DFT results

| compound | space group | theory | result | measured |
|---|---|---|---|---|
| Nb5SiSb2 | Pnma | r²SCAN+rVV10 | density 8.25 g cm⁻³; energy above the lowest-energy combination of other phases 197 meV atom⁻¹; atomization energy per atom 5.86 eV/atom; total density of states (TDOS) at E_F 0.67 per eV per atom | - |
| Ba3BN3 | P212121, no. 19 | r²SCAN | density 5.14 g cm⁻³; energy above the lowest-energy combination of other phases 31 meV atom⁻¹; atomization energy per atom 4.79 eV/atom | - |
| LaFe6Pt2TlSb24 | R-3 | r²SCAN | density 8.47 g cm⁻³; energy above the lowest-energy combination of other phases 26 meV atom⁻¹; atomization energy per atom 3.30 eV/atom | - |
| TiAuGa | F-43m | r²SCAN | density 9.44 g cm⁻³; atomization energy per atom 4.12 eV/atom | - |
| Li3N2 | Immm, no. 71 | r²SCAN | density 2.00 g cm⁻³; energy above the lowest-energy combination of other phases 87 meV atom⁻¹; atomization energy per atom 3.19 eV/atom; total density of states (TDOS) at E_F 0.21 per eV per atom | - |
| CdZn(CN2)2 | I212121 | r²SCAN+rVV10 | density 3.68 g cm⁻³; energy above the lowest-energy combination of other phases 41 meV atom⁻¹; atomization energy per atom 4.77 eV/atom | - |
| MoO3 | Ama2, no. 40 | r²SCAN+rVV10 | density 3.97 g cm⁻³; energy above the lowest-energy combination of other phases 88 meV atom⁻¹; atomization energy per atom 5.64 eV/atom | MoO3 (rhombic, Pnma): density 4.7 g/cm³, cohesive energy 5.5367 eV per atom (0 K) |
| MgHf4TiCo5Sb5Te | P3m1, no. 156 | r²SCAN | density 9.37 g cm⁻³; energy above the lowest-energy combination of other phases 93 meV atom⁻¹; atomization energy per atom 4.78 eV/atom | - |